First-principles data

Task: estimate the r2SCAN+rVV10 result for Fm-3m ScS(100) on P212121 BaSiO3(001).
Answer: shortest film–substrate distance 2.11 Å and potential step due to the interface dipole 1.87 eV

Task: estimate the r2SCAN+rVV10 with HSE06 band edges result for SrV$_{2}$O$_{6}$(100) on BaF$_{2}$(111).
Answer: valence band offset of SrV$_{2}$O$_{6}$ with respect to BaF$_{2}$ -0.541 eV and conduction band offset of SrV$_{2}$O$_{6}$ with respect to BaF$_{2}$ -5.17 eV

Q: What does r2SCAN+rVV10 with HSE06 band edges give for Sb$_{2}$Se$_{3}$(101) on SrZn$_{2}$As$_{2}$(10$\bar{1}$1)?
A: The valence band offset of Sb$_{2}$Se$_{3}$ with respect to SrZn$_{2}$As$_{2}$ is -1.12 eV and the conduction band offset of Sb$_{2}$Se$_{3}$ with respect to SrZn$_{2}$As$_{2}$ is -0.869 eV.

Q: What does r2SCAN+rVV10 with HSE06 band edges give for Au(100) on top of BaSe(100) (remark: this method failed a lab check: a barrier's change between two metals on one substrate)?
A: The Schottky barrier height for electrons is 0.958 eV and the Schottky barrier height for holes is 1.71 eV.